First-principles data

GeSi [Imm2, no. 44] was studied in DFT-r2SCAN, where its calculated largest eigenvalue gap in the neighborhood of the Fermi level equals 0.697 eV and its calculated energy gap between occupied and unoccupied states equals 0.697 eV. As measured, Si0.5Ge0.5 (alloy, amorphous) has an optical gap of 1.43 eV (film, hydrogenated a-Si,Ge:H, about 50 at.% Ge, magnetron sputtered, Tauc plot).

Sc4AsP2Se [P4/mmm] was studied in DFT-r2SCAN, where its volumetric mass density equals 4.205 g/cc, its average nearest-neighbour interatomic distance equals 2.692 Å, its lattice parameter a equals 5.387 Å, its c-axis length equals 5.385 Å, its average bond length from As to its 6 closest atoms equals 2.693 Å and its average bond length from P to its 6 closest atoms equals 2.693 Å.

FeCo2Ni2 [R-3m] was studied in DFT-PBEsol, where its polycrystalline shear wave velocity equals 3.444 km/s and its θ<sub>D</sub> from the mean sound velocity equals 521.8 K.

Within TM, a V<sub>Ir</sub><sup>×</sup> center (site 1 of 3) in CuHf<sub>4</sub>Ir<sub>3</sub> [Pmm2, no. 25] (32-atom cell, from the pure elements) (remark: doubtful: it includes the strain energy of another functional's geometry) is found to have an energy of formation of 2.89 eV.

A V<sub>Zn</sub><sup>×</sup> center (next to 3 Cu and 5 Zn) in Cu<sub>4</sub>La<sub>3</sub>Zn<sub>7</sub> [C2/m, no. 12] (28-atom cell) was studied in DFT-r2SCAN, where its density of states within about 0.4 eV of the Fermi energy equals 0.568 states/eV per atom.

CrHfSi [Pnma, no. 62] was studied in optB86b-vdW, where its density of states within about 0.4 eV of the Fermi energy equals 0.707 states/eV per atom.

ErPt<sub>2</sub> Laves phase was studied in DFT-HSE06 (remark: not the ground state), where its density of states within about 0.4 eV of the Fermi energy equals 0.482 states/eV per atom, its spin polarization near E<sub>F</sub> equals -0.84 % and its max. atomic spin moment m<sub>s</sub> equals 3.026 Bohr magnetons.

Within DFT-r2SCAN, a Br<sub>Te</sub> center (8-fold site) in Ni<sub>6</sub>SbTe<sub>2</sub> [I4mm, no. 107] (1 in 8) is found to have a ΔE<sub>sub</sub> of 1.32 eV.

Within DFT-HSE06, Cu<sub>3</sub>Pt<sub>4</sub> [I4/mmm, no. 139] is found to have a density of states within about 0.4 eV of the Fermi energy of 0.589 states/eV per atom.

Al<sub>6</sub>IrRh [C2/m, no. 12] was studied in DFT-r2SCAN, where its density of states within about 0.4 eV of the Fermi energy equals 0.190 states/eV per atom and its ΔH<sub>mix</sub> relative to IrAl<sub>3</sub> (P63/mmc) and RhAl<sub>3</sub> (P63/mmc) equals 2.866 meV atom⁻¹.

Within DFT-PBEsol, a P<sub>N</sub> center (site 1 of 7) in N<sub>7</sub>NbTi<sub>5</sub>Zr [Cm, no. 8] (1 in 21) is found to have a ΔE<sub>sub</sub> of 3.56 eV.

Within PBEsol+DMFT, CoIr<sub>2</sub>Pt [P4mm, no. 99] is found to have a highest long-lived on-site d-electron moment in the paramagnetic (PM) phase of 0.707 Bohr magnetons and a largest equal-time local magnetic moment of any d shell of 1.622 Bohr magnetons.

Within WC, a V<sub>Ga</sub><sup>×</sup> center (next to 1 N) in Al<sub>2</sub>Ga<sub>2</sub>NP<sub>3</sub> [P1, no. 1] (32-atom cell) is found to have a calculated energy gap between occupied and unoccupied states of 0.000 eV.

Within DFT-HSE06, a (010) slab of MnPdTe<sub>4</sub> (about 8 Å thick ({11-20} on the underlying hexagonal axes), with Cd for the outermost Mn) is found to have a density of states within about 0.2 eV of the Fermi energy of 0.377 states/eV per atom and a max. atomic spin moment m<sub>s</sub> of 3.709 Bohr magnetons.

CNZr<sub>3</sub> [Imm2, no. 44] was studied in DFT-r2SCAN, where its volumetric mass density equals 6.535 g/cc, its average nearest-neighbour interatomic distance equals 2.267 Å, its average bond length from N to its 6 closest atoms equals 2.297 Å and its average bond length from C to its 6 closest atoms equals 2.302 Å.

LaAgS2O8 [P-3m1] was studied in DFT-r2SCAN, where its strong optical absorption onset E<sub>onset</sub> at 10 μm⁻¹ equals 5.822 eV, its R at 589 nm equals 6.954 %, its index of refraction n for 589 nm light equals 1.716, its extinction coefficient k at 589 nm equals 0.000, its index of refraction n for 193 nm light equals 1.866 and its extinction coefficient k at 193 nm equals 0.191.